Calculated properties

the aqueous cleavage of the Ge-Cl bond of Ge(OH)3-Cl by HCl, 3 further explicit waters, etchant at 1 mol/L, its parts already together, associative path by r2SCAN-D4/SMD//B3LYP-D4 (remark: this method missed its lab check) -> Gibbs energy barrier at 25 °C (largest rise from the reactants or any minimum reached first) 20.2 kJ/mol, log10 of the Eyring rate per bond in s⁻¹ (25 °C, 1 mol/L of preassociated etchant) 9.3
water-induced Si–Si bond scission in the SiH2(SiH3)-SiH3 cluster model of silicon in aqueous solution, no-adduct direct mechanism, +1 explicit H2O, neat water by r2SCAN-D4/SMD//B3LYP-D4 (remark: this method missed its lab check) -> Gibbs energy barrier at 25 °C (largest rise from the reactants or any minimum reached first) 154.2 kJ/mol, log10 of the Eyring rate per bond in s⁻¹ (25 °C, in pure water) -14.2
aqueous cleavage of the Si-H bond of Si-H on the dimer of a nine-atom cage cut from Si(100) and capped with H (a cluster model of silicon) by NH2O⁻, second alternative to the lowest reaction path found, via an associative mechanism, 3 extra explicit waters, c(etchant) = 1 mol/L by PBE0-D3(BJ)/SMD//B3LYP-D4 (remark: this method missed its lab check; rough, as a constrained structure stands in for a saddle) -> Gibbs energy barrier at 25 °C (largest rise from the reactants or any minimum reached first) 81.6 kJ/mol
OH⁻-mediated Zr–O bond scission in the ZrO2 model cluster Zr(OH)3-OZr(OH)3 in water, no extra explicit H2O, [etchant] = 1 M, hydrolytic pathway by r2SCAN-D4/SMD//B3LYP-D4 (remark: this method missed its lab check; the metal has fewer neighbors than in many solids, so may react far more easily than its film; the metal may hold too few waters; with so few waters the barrier may be far off; ωB97M-V's barriers on metals are below measured ones; forms with a further bridge, which can be much lower, were left out) -> Gibbs energy barrier at 25 °C (largest rise from the reactants or any minimum reached first) 74.7 kJ/mol, log10 of the Eyring rate per bond in s⁻¹ (25 °C, 1 mol/L of etchant) -0.3